Crystal & Case & Method & Bader atomic charge q(Hf) in the electronic ground state [e] & Final-state partial charge on Hf from Bader analysis, including the charge of the core hole [e] \\
\hline
hydroxylated monoclinic HfO2(-111), with 2.3 terminal OH, 2.3 bridging OH and 2.3 H2O per nm² & surface Hf atom (bonded to 6 O, and to O of the adsorbate; 2.0 Å below the adsorbate-free surface's top heavy atom) beside intact adsorbed Mo(CO)6, coverage 0.76 per nm² & r2SCAN on r2SCAN+rVV10 geometries & 2.66 & 2.81 \\